We ran r2SCAN meta-GGA on a neutral Fe monovacancy in ScFe₂CP (Cmcm, orthorhombic) (supercell of 30 atoms) and found that its largest atomic shift in the host crystal is 0.075 Å.